Simulation summary

With ωB97X-D3(BJ), we obtain for the transition state of the gas-phase reaction Hf(MeCp)2(CH3)2 + cyclo[CH2SiH2CH2SiH2] → Hf(CH2SiH2CH2SiH2(cyclo[CHCHCHCHC(CH3)]))(MeCp)(CH3)2 (singlet path; second reactant: a molecular model of a carbosilane ring of two Si; surface modeled: a low-k organosilicate) (remark: another of the model's groups binds in the highest saddle, which may lie too low) a Hf-Si Mayer bond order (additional bond between the two reactants) of 0.28, a C-Si distance (additional bond between the two reactants) of 2.52 Å, a C-Si Mayer bond order (additional bond between the two reactants) of 0.24 and a total Hirshfeld charge on the first reactant's atoms of 0.00 e.